Simulation summary

1. low-density non-crystalline InGaZnO$_{4}$ (mass density 4.75 g/cm³), O atom (bonded to 2 In and 1 Ga; 3.99 Å from the defect) at an O vacancy holding one H (charge +1; as H on metal; the missing O was bonded to 1 Ga and 2 Zn; nearest metals Ga at 1.8 Å, Zn at 2.1 Å, Zn at 2.8 Å, In at 3.1 Å and Ga at 3.7 Å): r2SCAN (remark: not checked against measurements; a learned potential made the glass; without the cell's charged background, about 0.2 eV higher per unit of positive charge; with the core hole its sign may differ) O 1s binding energy shift without final-state effects, relative to the O average in the defect-free film -0.03 eV, initial-state O 1s core-level binding energy shift relative to the same atom in the defect-free structure 0.05 eV